Computed values

r2SCAN meta-GGA run on a-InGaO (In:Ga = 1:2), O atom (bonded to 1 In and 2 Ga at 1.83 to 2.14 Å), quenched sample no. 2, free of defects (remark: such values missed their lab check; a learned potential made the glass) finished: ¹⁷O NMR quadrupolar coupling parameter C_Q = 5.34 MHz, EFG tensor asymmetry = 0.34
transition-state theory on optB88-vdW//r2SCAN+rVV10 run on amorphous MoO3 with 4.1 OH/nm² (model of the native oxide on Mo), MoOCl4 adsorbed, 1.46 nm² supercell, gas pressure 10 Pa (remark: not checked against measurements; one patch of a glass that a learned potential made) finished: log10 θ_mol,eq (fractional, non-reactive) at 250 °C = -4.6
r2SCAN+rVV10 run on rhombohedral Bi2Te3, B(Te) center, 6c site, 3 Bi and 2 Te neighbors at an average distance of 3.36 Å finished: Bader charge of the B atom in charge state +3 = -0.11 e, Bader charge of the B atom in charge state -1 = -0.10 e, Bader charge of the B atom in charge state -2 = -0.58 e
DFT (PBEsol) run on anatase TiO2 with 1 Sc for Ti and 1 P for Ti in 8 formula units, lowest arrangement found, stress-free, space group Cm, the ideal anatase cell's axes a ≤ b (remark: not checked against measurements; the cell is polar, so this may be a frozen ferroelectric's response; includes local shifts around the defects) finished: P_ionic from formal oxidation states = 13.1 μC/cm2